Relaxed structures from a DFT study of the aqueous cleavage of the Al-N bond of Al(OH)2(H2O)-NHAl(OH)2(H2O) (a cluster model of AlN) by oxalic acid; 3 further explicit waters

They can include metastable forms and fragments. Learned potentials proposed many of the starting structures.

The reactants' complex (2 Al, 2 C, 17 H, 1 N and 13 O atoms, singlet), relaxed in B3LYP-D4 in a continuum of water:
35
pbc="F F F"
O 2.446 0.933 2.437
Al 1.293 0.297 1.309
O -0.298 0.274 2.024
O 1.711 -1.431 0.874
N 1.322 1.265 -0.332
Al 0.672 0.548 -1.978
O -0.058 1.788 -2.951
O 2 -0.329 -2.687
O -0.692 -0.607 -1.572
O -2.617 0.553 -0.309
C -2.405 1.785 -0.094
O -1.908 2.609 -0.882
C -2.828 2.326 1.286
O -3.818 3.039 1.391
O -2.079 2.019 2.315
O -2.341 -1.525 1.419
O -0.416 -2.711 0.005
O 3.466 -1.728 -0.964
H 3.296 1.258 2.113
H -0.882 -0.505 1.919
H 0.946 -2.015 0.589
H 2.999 -1.199 -1.673
H 0.807 2.14 -0.169
H -0.795 2.213 -2.473
H 1.894 -0.746 -3.553
H -1.512 -0.171 -1.153
H -0.536 -1.463 -1.077
H -3.086 -1.787 1.978
H 2.29 1.57 -0.496
H 4.298 -1.261 -0.789
H -2.646 -0.769 0.859
H -1.2 -2.495 0.573
H -0.484 -3.642 -0.256
H -1.303 1.34 2.13
H 2.463 -1.573 0.189

An intermediate (2 Al, 2 C, 17 H, 1 N and 13 O atoms, singlet), relaxed in B3LYP-D4 in a continuum of water:
35
pbc="F F F"
O -1.834 1.358 -1.812
Al -0.35 0.726 -2.563
O -0.34 -1.044 -2.562
O 0.015 1.328 -4.158
N 0.892 1.156 -1.188
Al 0.634 0.339 0.59
O -1.272 0.176 0.483
O 0.908 -1.381 -0.271
O 0.281 2.088 1.407
O 3.978 -0.065 2.616
C 2.841 -0.036 2.154
O 2.482 0.505 1.042
C 1.638 -0.687 2.91
O 1.793 -1.263 3.984
O 0.528 -0.538 2.279
O -2.254 -2.237 0.911
O -1.411 3.438 -0.084
O 0.19 -3.537 1.209
H -1.698 0.58 -0.322
H -0.094 -1.52 -3.366
H -0.043 2.28 -4.317
H 0.46 -1.443 -1.168
H 0.951 2.174 -1.084
H -1.661 -0.741 0.611
H 0.682 -2.196 0.244
H -0.38 2.665 0.904
H 1.062 2.638 1.577
H -1.454 -2.799 1.026
H -2.708 -2.599 0.134
H -1.655 2.753 -0.759
H 1.829 0.88 -1.501
H -2.682 1.287 -2.273
H -2.24 3.672 0.359
H 0.341 -4.437 0.881
H 0.568 -3.519 2.104

An intermediate (2 Al, 2 C, 17 H, 1 N and 13 O atoms, singlet), relaxed in B3LYP-D4 in a continuum of water:
35
pbc="F F F"
O 2.478 1.112 2.411
Al 1.321 0.323 1.366
O -0.32 0.462 2.015
O 1.794 -1.368 1.134
N 1.385 1.103 -0.383
Al 0.134 0.682 -1.78
O 0.006 1.609 -3.263
O 1.452 -0.467 -2.61
O -0.978 -0.8 -1.581
O -2.927 0.485 -0.289
C -2.201 1.487 -0.146
O -1.162 1.766 -0.822
C -2.542 2.503 0.956
O -3.426 3.332 0.787
O -1.83 2.412 2.043
O -2.24 -1.532 1.623
O -0.295 -2.692 0.006
O 2.945 -2.009 -1.18
H 2.251 1.973 2.787
H -0.926 -0.308 1.957
H 2.131 -1.848 1.904
H 2.05 -1.097 -2.079
H 1.299 2.115 -0.226
H -0.657 2.311 -3.266
H 1.2 -0.921 -3.429
H -1.856 -0.541 -1.196
H -0.653 -1.6 -1.023
H -2.856 -1.811 2.317
H 2.345 0.979 -0.724
H 3.87 -1.719 -1.197
H -2.745 -0.933 1.039
H -1.022 -2.506 0.639
H 0.502 -2.293 0.442
H -1.135 1.583 2.033
H 2.608 -1.789 -0.267

An intermediate (2 Al, 2 C, 17 H, 1 N and 13 O atoms, singlet), relaxed in B3LYP-D4 in a continuum of water:
35
pbc="F F F"
O -2.532 2.067 -0.792
Al -1.243 2.709 0.258
O -0.891 4.405 0.096
O -1.551 2.304 1.957
N 0.132 1.478 -0.19
Al -0.151 -0.445 0.188
O -2.099 -0.366 -0.009
O -0.295 0.049 2.061
O -0.134 -0.928 -1.674
O 3.871 -2.424 1.13
C 3.951 -1.543 0.229
O 4.987 -0.987 -0.192
C 2.611 -1.131 -0.426
O 2.492 -1.181 -1.663
O 1.689 -0.782 0.394
O 1.536 -3.623 1.688
O -1.597 0.799 -3.059
O -0.458 -2.275 0.727
H -2.468 0.516 -0.332
H -0.791 4.78 -0.789
H -1.441 2.977 2.642
H -0.66 -0.608 2.675
H 0.985 1.743 0.312
H -2.614 -0.618 0.774
H -0.804 0.921 2.197
H 0.813 -0.998 -1.971
H -0.632 -0.305 -2.285
H 0.327 -2.824 1.072
H 2.403 -3.176 1.467
H -1.087 1.41 -3.611
H 0.38 1.578 -1.179
H -3.405 2.482 -0.81
H -1.968 1.353 -2.328
H 1.608 -4.519 1.326
H -0.964 -2.837 0.119

The products' complex (2 Al, 2 C, 17 H, 1 N and 13 O atoms, singlet), relaxed in B3LYP-D4 in a continuum of water:
35
pbc="F F F"
O -0.48 -0.119 2.763
Al 0.085 -1.92 2.18
O -1.181 -1.859 0.901
O 1.656 -1.155 1.734
N 0.725 -3.786 1.585
Al 0.075 1.537 -0.577
O -1.335 0.256 -0.526
O -0.253 -2.61 3.78
O 1.447 0.187 -0.424
O 2.613 3.878 -2.49
C 1.77 3.076 -2.092
O 1.401 2.894 -0.875
C 1.014 2.143 -3.09
O 1.228 2.178 -4.296
O 0.173 1.37 -2.488
O -0.029 1.823 1.199
O -1.335 2.944 -0.916
O -1.963 -0.233 -3.132
H 1.519 -4.112 2.144
H -1.287 -2.627 0.325
H 2.413 -1.741 1.604
H -0.565 -1.994 4.455
H 1.024 -3.828 0.607
H -1.257 -0.595 0.047
H -1.714 -0.007 -1.401
H -1.791 2.916 -1.773
H 1.537 -0.352 0.451
H 0.64 2.41 1.573
H 1.531 -0.439 -1.159
H -2.032 3 -0.241
H -0.006 -4.495 1.696
H -0.294 0.678 2.129
H -1.409 -0.043 3.031
H -2.724 0.251 -3.489
H -1.198 0.374 -3.237

The reactants' complex (2 Al, 2 C, 17 H, 1 N and 13 O atoms, singlet), relaxed in B3LYP-D4 in a continuum of water:
35
pbc="F F F"
O 1.86 0.839 1.292
Al 0.925 -0.33 0.012
O -0.537 0.851 0.155
O 0.33 -1.334 1.548
N 1.62 0.631 -1.545
Al 0.438 1.027 -2.998
O 1.197 1.789 -4.372
O -2.089 -2.135 0.662
O -0.094 -0.606 -3.431
O -2.479 0.326 1.776
C -2.256 0.465 3.025
O -2.987 0.05 3.944
C -0.961 1.218 3.409
O 0.126 0.552 3.312
O -1.055 2.4 3.782
O -0.008 -1.621 -1.071
O -0.793 1.988 -2.169
O 2.53 -1.48 0.053
H 2.768 0.602 1.541
H -1.326 0.674 0.767
H 0.182 -0.73 2.345
H 2.87 -1.868 -0.771
H 2.008 1.517 -1.201
H 1.412 2.729 -4.312
H -2.479 -1.322 1.064
H -0.845 -0.732 -4.026
H -1.629 2.196 -2.607
H -0.148 -1.347 -2.041
H 2.433 0.144 -1.937
H -0.524 -1.813 1.4
H -0.874 -1.907 -0.7
H 1.35 0.958 2.138
H -2.654 -2.878 0.921
H -0.82 1.347 -0.672
H 2.511 -2.2 0.706

The reactants' complex (2 Al, 2 C, 17 H, 1 N and 13 O atoms, singlet), relaxed in B3LYP-D4 in a continuum of water:
35
pbc="F F F"
O 2.474 0.708 1.603
Al 0.943 -0.115 0.646
O -1.822 -1.04 3.181
O 0.608 -1.073 2.288
N 1.359 0.824 -1.037
Al 1.283 -0.138 -2.685
O 1.689 0.805 -4.093
O -0.312 -0.907 -2.694
O 2.505 -1.379 -2.355
O -2.887 -0.346 0.822
C -3.43 0.792 0.621
O -4.338 1.292 1.309
C -2.902 1.601 -0.585
O -3.636 1.698 -1.588
O -1.751 2.129 -0.458
O -0.558 -1.015 -0.09
O -0.1 1.36 1.275
O 2.169 -1.523 0.171
H 2.469 1.671 1.735
H -2.35 -0.808 2.372
H 1.201 -0.88 3.031
H 1.99 -2.408 0.525
H 0.721 1.623 -1.119
H 1.042 1.44 -4.429
H -0.589 -1.035 -1.097
H 2.546 -2.175 -2.902
H -0.835 1.699 0.619
H -1.478 -0.736 0.228
H 2.286 1.254 -0.953
H -0.339 -1.101 2.66
H -1.043 -0.453 -3.136
H 3.375 0.464 1.33
H -0.506 1.284 2.152
H -2.163 -1.898 3.479
H 2.378 -1.613 -0.828

A reactant or product on its own (2 C, 8 H and 7 O atoms, singlet), relaxed in B3LYP-D4 in a continuum of water:
17
pbc="F F F"
O 3.068 -1.04 1.469
O -0.232 -2.2 -0.957
O 1.647 -0.493 -0.636
O -1.778 -0.052 -0.33
C -1.234 1.057 -0.134
O -0.017 1.356 -0.158
C -2.221 2.225 0.184
O -1.873 3.365 0.399
O -3.493 1.853 0.199
H 3.989 -0.744 1.38
H 2.739 -0.592 2.266
H 2.199 -0.69 0.195
H -0.887 -1.477 -0.768
H 0.993 0.291 -0.425
H 1.016 -1.284 -0.804
H -0.394 -2.467 -1.875
H -3.523 0.892 -0.003
